With r²SCAN, we obtain for an O atom (of a hydroxyl; neighbours Ga at 1.83 Å (which has 4 O), In at 2.16 Å (6 O), In at 2.26 Å (7 O); H at 1.110 Å; 1.11 Å from the defect) at interstitial H (charge +1; as a hydroxyl; nearest metals Ga at 2.4 Å, Ga at 2.5 Å, In at 2.6 Å, In at 2.6 Å and In at 2.7 Å) in amorphous In-Ga oxide (In:Ga = 1:1) (remark: such values missed their lab check; a learned potential made the glass) a ¹⁷O C_Q of -1.91 MHz and an EFG asymmetry parameter η of 0.61.
Calculations on N in an interstitial position in Pt2Al3 [No. 164] (having pushed one Pt off its site) with GGA-PBEsol (remark: not checked against measurements; a lower pair with a displaced host atom isn't counted) yield an E_f − E_f,min for N sites, Pt-rich limit bounded by zero native defect formation energy of 0.00 eV, an E_f − E_f,min for N sites, Al-rich limit bounded by zero native defect formation energy of 1.70 eV and a formation energy relative to the most stable N site, at the midpoint of the chemical potential range of 0.58 eV.